Calculated properties

## (1 0 0) orthorhombic Ag₃Te₂S surface (Cmcm, no. 63)
RPBE results
Ead of H using RPBE: -0.30 eV
Ead of S using RPBE: 0.60 eV
RPBE adsorption energy of H relative to that of S: -0.90 eV

## geversite (PtSb₂), (1 0 0) slab
RPBE results
Ead of H using RPBE: 0.15 eV
CO adsorption energy (RPBE): -0.51 eV
RPBE adsorption energy of H relative to that of CO: 0.66 eV

## (0 0 1) orthorhombic BiNi₄Sb₃ surface (Pmm2, no. 25)
RPBE results
Ead of H using RPBE: -0.14 eV
CH₃ adsorption energy (RPBE): 1.06 eV
RPBE adsorption energy of H relative to that of CH₃: -1.20 eV

## (0 0 1) tetragonal RuSmSi surface (P4/nmm, no. 129)
RPBE results
Ead of H using RPBE: -0.11 eV